Calculated properties

Crystal, Symmetry, Case, Functional, Remark, Result
HfZr12Al3, P4/mmm, "neutral Hf-on-Al antisite (site 1 of 2), 32-atom cell", r2SCAN, -, average displacement of first-nearest-neighbor atoms away from the defect site 0.035 angstrom; maximum atomic displacement in the host lattice 0.053 angstrom
intermetallic IrCo₃Ni, "R3m, No. 160", "(11-20) slab, 6.4 Å thin film", LDA, -, density of electronic states g(E) within roughly 0.2 eV on either side of the Fermi level 1.415 states/eV per atom; spin polarization near the Fermi level -38.51 %; maximum local spin moment 1.842 μB
intermetallic NiAgAl₃, "R3m, No. 160", "(11-20) slab, 4.2 Å thin film", HSE12s, doubtful: it includes the strain energy of another functional's geometry, E_surf 1.15 J/m^2
strontium magnesium nitride Sr₆Mg₂N, "Fm-3m, No. 225", "neutral Sr vacancy (VSr), 36-atom host supercell", r2SCAN+SOC, -, density of electronic states g(E) within roughly 0.4 eV on either side of the Fermi level 0.890 states/eV per atom
trimanganese silicide (Mn₃Si), "Pmmn, No. 59", "(100) slab, 8.2 Å thin film", PBEsol+DMFT, -, largest long-lived d-shell local moment in the paramagnetic state 1.866 μB; highest instantaneous on-site magnetic moment of the d electrons 2.656 μB; mass enhancement m*/m 3.021
Mn2ZnAl, P4/mmm, -, PET-OMat-S (machine-learned potential), -, Hill shear modulus 70.83 GPa; Hill-averaged Young's modulus 174.2 GPa; elastic stiffness coefficient c11 181.5 GPa; elastic stiffness coefficient c12 58.87 GPa; elastic stiffness coefficient c13 85.52 GPa; elastic stiffness coefficient c33 144.8 GPa
intermetallic TaCu₅, "P4/mmm, No. 123", -, EAM (force field), -, Hill shear modulus 39.67 GPa; Hill-averaged Young's modulus 107.6 GPa; elastic stiffness coefficient c11 172.3 GPa; elastic stiffness coefficient c12 65.89 GPa; elastic stiffness coefficient c13 125.0 GPa; elastic stiffness coefficient c33 201.5 GPa
yttrium tungsten oxide YWO₄, "Cmmm, No. 65", "(010) slab, 13.8 Å thin film", MACE-MPA-0 (machine-learned potential), -, E_surf 0.64 J/m^2